Computed values

[rev-vdW-DF2] step with initial state cyclo[C(C(C)(CH3))CCC(CH2)CHCH]* and final state cyclo[C(C(C)(CH3))CCC(CH)CHCH]* + H* on Ru (0001): TS C···H distance (bond cleavage) = 1.70 Å, absolute value of the transition-state imaginary frequency, frozen slab = 840 cm^-1, net Bader charge of the adsorbate at the transition state = -1.27 e, ZPE difference between transition state and initial state = -0.17 eV
[rev-vdW-DF2] the reaction Ir(EtCp)(cod)* + O* → Ir(cyclo[CCH2CH2CHCHCH2CH2CH])(EtCp)* + OH* on Ir(111), cod: 1,5-cyclooctadiene (remark: a lower path, on which other bonds change too, may exist): TS C···H distance (bond cleavage) = 1.39 Å, H···O distance in the TS geometry (bond making) = 1.37 Å, absolute value of the transition-state imaginary frequency, frozen slab = 1343 cm^-1, net Bader charge of the adsorbate at the transition state = -0.34 e, ZPE difference between transition state and initial state = -0.17 eV
[rev-vdW-DF2] CH3NH* → CH2NH* + H* on Mo(321): TS C···H distance (bond cleavage) = 1.56 Å, absolute value of the transition-state imaginary frequency, frozen slab = 902 cm^-1, net Bader charge of the adsorbate at the transition state = -0.62 e, ZPE difference between transition state and initial state = -0.14 eV
[rev-vdW-DF2] reaction Rh(CH2CHCHCH2)(Cp)* → Rh(cyclo[CCHCHCHCH])(CH2CHCHCH2)* + H* on Rh(111): TS C···H distance (bond cleavage) = 1.60 Å, absolute value of the transition-state imaginary frequency, frozen slab = 780 cm^-1, net Bader charge of the adsorbate at the transition state = -0.07 e, ZPE difference between transition state and initial state = -0.15 eV
[rev-vdW-DF2] CH2C(CH)CH2_ads → CH2C(C)CH2_ads + H_ads on aluminum-terminated RuAl(100) (remark: the barrier may be too low, as DFT didn't follow the whole path): TS C···H distance (bond cleavage) = 2.03 Å, absolute value of the transition-state imaginary frequency, frozen slab = 504 cm^-1, net Bader charge of the adsorbate at the transition state = -2.67 e, ZPE difference between transition state and initial state = -0.13 eV
[rev-vdW-DF2] dissociation of adsorbed cyclo[CH2CH2CH2CH2CH2] into cyclo[CH2CH2CH2CH2CH]* and H* on Al/Sc-terminated Al3Sc(111): TS C···H distance (bond cleavage) = 1.79 Å, absolute value of the transition-state imaginary frequency, frozen slab = 664 cm^-1, net Bader charge of the adsorbate at the transition state = -0.86 e, ZPE difference between transition state and initial state = -0.24 eV
[rev-vdW-DF2] the reaction CH3C(CH)CH2* → CH3C(CH)CH* + H* on Al/Rh-terminated RhAl(110): TS C···H distance (bond cleavage) = 1.70 Å, absolute value of the transition-state imaginary frequency, frozen slab = 765 cm^-1, net Bader charge of the adsorbate at the transition state = -1.29 e, ZPE difference between transition state and initial state = -0.14 eV
[rev-vdW-DF2] CH3N(CH2)NH2* → CH3N(CH)NH2* + H* on Ni(111): TS C···H distance (bond cleavage) = 1.66 Å, absolute value of the transition-state imaginary frequency, frozen slab = 875 cm^-1, net Bader charge of the adsorbate at the transition state = -0.25 e, ZPE difference between transition state and initial state = -0.16 eV
[rev-vdW-DF2] the reaction Hf(N(CH3)2)2* → Hf(CH3NCH2)(N(CH3)2)* + H* on Hf/N-terminated HfN(100) (remark: the program warned about an electronic state; the barrier may be too low, as DFT didn't follow the whole path): TS C···H distance (bond cleavage) = 1.51 Å, absolute value of the transition-state imaginary frequency, frozen slab = 1114 cm^-1, net Bader charge of the adsorbate at the transition state = -0.43 e, ZPE difference between transition state and initial state = -0.16 eV
[rev-vdW-DF2] reaction CH3(a) → CH2(a) + H(a) on PtSi(011), Si termination, b < a < c axis convention: TS C···H distance (bond cleavage) = 1.79 Å, absolute value of the transition-state imaginary frequency, frozen slab = 680 cm^-1, net Bader charge of the adsorbate at the transition state = -0.66 e, ZPE difference between transition state and initial state = -0.12 eV
[rev-vdW-DF2] dissociation of adsorbed CH2 into CH* and H* on Si-terminated C54 TiSi2(111): TS C···H distance (bond cleavage) = 1.67 Å, absolute value of the transition-state imaginary frequency, frozen slab = 972 cm^-1, net Bader charge of the adsorbate at the transition state = -1.77 e, ZPE difference between transition state and initial state = -0.13 eV
[rev-vdW-DF2] the reaction Co(tmeda)* → Co(CH3N(CH2)CH2CH2N(CH3)CH3)* + H* on Al/Co-terminated CoAl(110), tmeda: tetramethylethylenediamine (remark: the program warned about an electronic state): TS C···H distance (bond cleavage) = 1.49 Å, absolute value of the transition-state imaginary frequency, frozen slab = 996 cm^-1, net Bader charge of the adsorbate at the transition state = -0.22 e, ZPE difference between transition state and initial state = -0.18 eV
[rev-vdW-DF2] the reaction CH3O* → HCHO* + H* on Si-terminated tetragonal MoSi2(112): TS C···H distance (bond cleavage) = 2.00 Å, absolute value of the transition-state imaginary frequency, frozen slab = 561 cm^-1, net Bader charge of the adsorbate at the transition state = -0.92 e, ZPE difference between transition state and initial state = -0.19 eV
[rev-vdW-DF2] the reaction Ta(CH3CH(CH2)CH3)Cl4* → Ta(CH3C(CH2)CH3)Cl4* + H* on Al-terminated Al3Ta(110) (remark: the barrier may be too low, as DFT didn't follow the whole path): TS C···H distance (bond cleavage) = 1.63 Å, absolute value of the transition-state imaginary frequency, frozen slab = 729 cm^-1, net Bader charge of the adsorbate at the transition state = -2.07 e, ZPE difference between transition state and initial state = -0.13 eV
[rev-vdW-DF2] step in which adsorbed C2H4 and adsorbed O react to give adsorbed CH2CH and adsorbed OH on Co(0001): TS C···H distance (bond cleavage) = 1.50 Å, H···O distance in the TS geometry (bond making) = 1.24 Å, absolute value of the transition-state imaginary frequency, frozen slab = 1512 cm^-1, net Bader charge of the adsorbate at the transition state = -1.19 e, ZPE difference between transition state and initial state = -0.14 eV